Simulation summary

According to r2SCAN, an In atom (neighbours O at 2.06, 2.11, 2.17, 2.19 and 2.25 Å; nearest metal Zn at 2.99 Å; 4.74 Å from the defect) at an O vacancy (charge +1; the missing O was bonded to 2 In and 1 Ga; nearest metals Ga at 1.8 Å, In at 2.3 Å, In at 2.6 Å, Zn at 2.7 Å and Ga at 3.1 Å) in reduced-density amorphous InGaZnO₄ (ρ = 4.75 g cm⁻³) (remark: not checked against measurements; a learned potential made the glass; this method's Ga and In couplings were 30 to 70% too small in two measured radicals; the isotropic part lacks core polarization; this form is never the stable one in HSE06) has an isotropic ¹¹⁵In hyperfine coupling of 76.6 MHz, a principal ¹¹⁵In hyperfine value (smallest in size) of 74.6 MHz, a principal ¹¹⁵In hyperfine value (middle in size) of 74.8 MHz and a principal ¹¹⁵In hyperfine value (largest in size) of 80.2 MHz.
At the HSE06 on r2SCAN geometries level, an In atom (neighbours O at 2.06, 2.15, 2.15 and 2.35 Å; H at 1.86 Å; nearest metal Ga at 2.92 Å; 1.86 Å from the defect) at an O vacancy holding one H (charge 0; as H on metal; the missing O was bonded to 2 In and 1 Ga; nearest metals Zn at 1.7 Å, Ga at 1.9 Å, In at 2.4 Å, In at 2.5 Å and In at 3.8 Å) in amorphous In-Ga-Zn oxide (In:Ga:Zn = 1:2:1) (remark: not checked against measurements; a learned potential made the glass; it may ionize in a larger cell; this method's Ga and In couplings were 30 to 70% too small in two measured radicals; the isotropic part lacks core polarization; this form is never the stable one in HSE06) shows an isotropic ¹¹⁵In hyperfine coupling of 1991 MHz, a principal ¹¹⁵In hyperfine value (smallest in size) of 1937 MHz, a principal ¹¹⁵In hyperfine value (middle in size) of 1938 MHz and a principal ¹¹⁵In hyperfine value (largest in size) of 2096 MHz.